Simulation summary

Compound & Case & Method & Remark & Result \\
\hline
native oxide of molybdenum, modeled as amorphous MoO3 with 4.1 OH per nm² & reaction O-H* + MoO2Cl2 → O-MoO2Cl* + HCl at a full inhibitor layer of ethanol (bound by EtOH + OH* → C2H5O* + H2O; 3.4 per nm²), less one molecule per cell,, 1.46 nm² cell, gas at 10 Pa & transition-state theory on optB88-vdW//r2SCAN+rVV10 & not checked against measurements; from a constrained structure, not a true saddle; one patch of a glass that a learned potential made; with estimated vibrations & common logarithm of the forward reaction rate coefficient (per second, from the adsorbed state) at 400 °C 7.6 \\
amorphous SiO2 with 4.1 OH/nm² & reaction CoCp(CO)2 → Co(C5H5)(CO)* + CO (CoCp(CO)2 = dicarbonyl(cyclopentadienyl)cobalt) at a full inhibitor layer of bis(dimethylamino)dimethylsilane (bound by SiMe2(NMe2)2 + H* → SiC4H12N* + C2H7N; 2.1 per nm²), 1.45 nm² cell & HSE06-D3(BJ)//r2SCAN+rVV10 & not checked against measurements; its electronic state is in doubt; one patch of a glass that a learned potential made; the slab has a lower form & ETS relative to the separated reactants 1.40 eV; reaction barrier from the adsorbed state 2.06 eV; ΔETS, inhibited minus uninhibited surface, each at its best site 0.30 eV \\